## amorphous indium gallium oxide with an atomic In:Ga ratio of 1:2, Ga atom (neighbours O at 1.86, 1.93, 2.05 and 2.11 Å; H at 1.56 Å; nearest metal Ga at 3.02 Å; 1.56 Å from the defect) at an O vacancy holding one H (charge -1; as H on metal; the missing O was bonded to 1 In and 2 Ga; nearest metals Ga at 1.6 Å, In at 1.7 Å, Ga at 2.1 Å, Ga at 3.2 Å and Ga at 3.8 Å)
r²SCAN results
remark: such values missed their lab check; a learned potential made the glass; metals trap two of the electrons, and in HSE06 such forms are almost never as stable as charge +1
NQCC C_Q for Ga-71: -33.1 MHz
EFG tensor asymmetry: 0.14

## amorphous-phase Ga<sub>2</sub>O<sub>3</sub>, Ga atom (bonded to 4 O at 1.84 to 1.90 Å) (the higher in coupling of 2 such), quenched, defect-free, sample ID 7
r²SCAN with semicore states results
remark: such values missed their lab check; a learned potential made the glass
NQCC C_Q for Ga-71: 14.5 MHz

## amorphous indium gallium oxide with an atomic In:Ga ratio of 1:5, Ga atom (bonded to 4 O; 2.82 Å from the defect) at interstitial H (charge -1; as a hydroxyl; nearest metals Ga at 2.3 Å, Ga at 2.8 Å, Ga at 2.8 Å, Ga at 2.8 Å and Ga at 3.2 Å)
r²SCAN results
remark: such values missed their lab check; a learned potential made the glass; the structure isn't a minimum in HSE06; metals trap two of the electrons, and in HSE06 such forms are almost never as stable as charge +1; the sign means little, as η is near 1
NQCC C_Q for Ga-71: -14.3 MHz
EFG tensor asymmetry: 0.99

## amorphous gallium zinc oxide with an atomic Ga:Zn ratio of 2:1, Ga atom (neighbours O at 1.83, 1.86 and 1.90 Å; H at 1.58 Å; nearest metal Ga at 3.10 Å; 1.58 Å from the defect) at an O vacancy holding two H (charge +2; as one H on metal and a hydroxyl; the missing O was bonded to 2 Ga and 2 Zn; nearest metals Ga at 1.7 Å, Ga at 2.3 Å, Zn at 2.4 Å, Zn at 2.5 Å and Ga at 3.5 Å)
LAK on r²SCAN geometries results
remark: such values missed their lab check; a learned potential made the glass; the sign means little, as η is near 1
NQCC C_Q for Ga-71: 21.7 MHz
EFG tensor asymmetry: 0.90